Calculated properties

Task: estimate the PBEsol result for Ti2ZnSb3 (P-4m2).
Answer: N(E) within ~0.2 eV of E$_{F}$ 0.637 states/eV per atom, G$_{VRH}$ 63.98 GPa, E$_{Hill}$ 158.3 GPa, elastic stiffness constant C$_{11}$ 171.6 GPa, elastic stiffness constant C$_{12}$ 73.05 GPa and elastic stiffness constant C$_{13}$ 57.82 GPa

Task: estimate the PBEsol result for cubic tantalum carbide (-0.5% equibiaxial strain in (110)).
Answer: N(E) within ~0.2 eV of E$_{F}$ 0.306 states/eV per atom, mean carrier speed at the Fermi energy 9.635 10⁵ m/s, strain energy 1.110 meV atom⁻¹ and average in-plane stress (σ$_{xx}$ + σ$_{yy}$)/2 (tensile > 0) -3.385 GPa

Q: What does MN15-L give for Ag$_{5}$Ca (F$\bar{4}$3m, cubic)?
A: The N(E) within ~0.2 eV of E$_{F}$ is 0.403 states/eV per atom.

Q: What does HISS give for AgCuSr$_{2}$ (P4/mmm, tetragonal)?
A: The N(E) within ~0.2 eV of E$_{F}$ is 0.756 states/eV per atom, the mean carrier speed at the Fermi energy is 5.471 10⁵ m/s, the G$_{VRH}$ is 13.67 GPa, the E$_{Hill}$ is 34.61 GPa, the elastic stiffness constant C$_{11}$ is 47.22 GPa and the elastic stiffness constant C$_{12}$ is 12.59 GPa.

Task: estimate the HSE06 result for rock-salt indium arsenide (Fm$\bar{3}$m, cubic) (under uniaxial strain of -1.5% in the [110] direction).
Answer: N(E) within ~0.2 eV of E$_{F}$ 0.477 states/eV per atom, mean carrier speed at the Fermi energy 8.878 10⁵ m/s, strain energy 1.329 meV atom⁻¹ and axial stress under uniaxial loading (tensile positive) -1.207 GPa

Task: estimate the PBEsol result for W$_{2}$NbTiN$_{4}$ (Pmm2, orthorhombic).
Answer: N(E) within ~0.2 eV of E$_{F}$ 0.308 states/eV per atom, G$_{VRH}$ 219.7 GPa, E$_{Hill}$ 546.8 GPa, ν$_{H}$ 0.244, polycrystalline longitudinal sound velocity 7.462 km/s and shear sound speed (polycrystalline) 4.340 km/s

Task: estimate the r2SCAN result for Zn$_{4}$TiTa (Pmmm, orthorhombic).
Answer: N(E) within ~0.2 eV of E$_{F}$ 0.546 states/eV per atom, orientationally averaged unscreened plasma frequency 3.249 eV and direction-averaged ρλ 17.24 10⁻¹⁶ Ω m²

Q: What does AM05 give for ZnRu$_{3}$V$_{2}$ (P4/mmm, tetragonal) (-2.4% strain along the [001] axis, no transverse cell relaxation)?
A: The N(E) within ~0.2 eV of E$_{F}$ is 0.675 states/eV per atom.

Task: estimate the r2SCAN+SOC result for Ga$_{4}$PN$_{2}$Sb (Pm, monoclinic).
Answer: N(E) within ~0.2 eV of E$_{F}$ 0.122 states/eV per atom

Task: estimate the PBEsol result for Ru$_{5}$Ti$_{2}$W (Fmm2, orthorhombic) (using the WMo$_{2}$Ru$_{5}$ cell parameters).
Answer: N(E) within ~0.2 eV of E$_{F}$ 1.130 states/eV per atom

Q: What does HISS give for Ti$_{2}$GeC (R3m, rhombohedral)?
A: The N(E) within ~0.2 eV of E$_{F}$ is 0.298 states/eV per atom and the mean carrier speed at the Fermi energy is 6.738 10⁵ m/s.

Q: What does PBEsol give for Al$_{2}$Cu$_{3}$Ni (Cmmm, orthorhombic)?
A: The N(E) within ~0.2 eV of E$_{F}$ is 0.372 states/eV per atom.

Task: estimate the BLYP result for Ag2CoSn (P63/mmc) (on the lattice of Mg2CoSn).
Answer: N(E) within ~0.2 eV of E$_{F}$ 0.799 states/eV per atom and highest spin magnetic moment among all atomic sites 0.001 Bohr magnetons

Task: estimate the MS2 result for IrCu$_{2}$Ti (P4mm, tetragonal) (using the TiCu$_{2}$Al cell parameters).
Answer: N(E) within ~0.2 eV of E$_{F}$ 0.727 states/eV per atom and mean carrier speed at the Fermi energy 3.120 10⁵ m/s

Q: What does r2SCAN give for Zr4Zn3In (P4/mmm) (on the lattice of Zr4Au3In)?
A: The N(E) within ~0.2 eV of E$_{F}$ is 0.838 states/eV per atom.

Q: What does LDA give for NiIrV (P6$_{3}$/mmc, hexagonal)?
A: The N(E) within ~0.2 eV of E$_{F}$ is 0.979 states/eV per atom.